Computed values

Compound  Space group  Case  Functional  Remark  Result
SnGe3Si8  P1  -  DFT (PBEsol)  -  average distance from Sn to its 4 nearest neighbors 2.566 Å
TiNbRu2  P4/mmm  Va_Ti^×, 32-atom cell  DFT (PBEsol)  -  mean radial displacement of the defect's first coordination shell (positive outward) 0.003 Å; largest displacement of a host atom 0.083 Å
RuRh  P-6m2  (11-20) surface, 6.7 Å film  DFT (PBEsol)  -  work function φ 4.56 eV
Pt4Ni4Ge3Si5  Pm  Ga substituting for Pt (site 2 of 4), 12.5% Ga  DFT (PBEsol)  -  average DOS within approximately ±0.4 eV of the Fermi level 0.327 states/eV per atom
Sc3InAlN5  I4mm  (110) surface, 8.9 Å film  PET-OMat-S (machine-learned potential)  -  surface energy per unit area 0.87 J m⁻²
PtPdGe2  Pmc21  (010) surface, 18.4 Å film  DFT (PBEsol)  -  surface energy per unit area 1.89 J m⁻²
BaGe5  Imma  (110) surface, 8.4 Å film  rSCAN  doubtful: it includes the strain energy of another functional's geometry  surface energy per unit area 0.58 J m⁻²
RuNiSi2  -  (110) film, about 8 Å thick, with Co for the outermost Ru  DFT (PBE)  -  work function φ 4.84 eV